| Compound | System | Functional | Remark | Energy of the initial state with respect to the neutral site plus free H$_2$ [eV] | Transition-state energy relative to the isolated neutral site and gas-phase H$_2$ [eV] | Final-state energy relative to the isolated neutral site and gas-phase H$_2$ [eV] |
|---|---|---|---|---|---|---|
| O vacancy near the interface of SiO$_2$ on the ±c polar faces of 4H-SiC | 2.6 Å into the amorphous SiO2 from interface 2, the C face, (000-1), of 4H-SiC against SiO2, total charge 0, reaction: Si-Si + H2 → Si-H + H-Si | r²SCAN | one path at one site in one model; not checked against measurements | 0.04 | 2.05 | -1.27 |